Calculations on a (100) film of KNa$_2$VSe$_4$ (slab thickness of about 11 Å, indexed in the ordered cell, Se atoms nearest the surface replaced with Te) with MS1 yield an ionization potential of 5.59 eV.
With HISS, we obtain for a (101)-oriented surface of Y$_2$Sc$_4$Sn$_3$O$_2$ (I4/mmm, no. 139) (t$_{film}$ = 12.8 Å) a work function of 2.96 eV.
Calculations on v$_{Au}^{×}$ in Ag$_2$AuVS$_4$ (I-42m, no. 121) (32-atom host supercell) with r2SCAN yield a density of states within about 0.4 eV of the Fermi level of 0.310 states/eV per atom.
With LDA, we obtain for BaH4O2Br2 (C2/c) a calculated widest gap near the Fermi level of 4.105 eV and a calculated gap between filled and empty levels of 4.105 eV.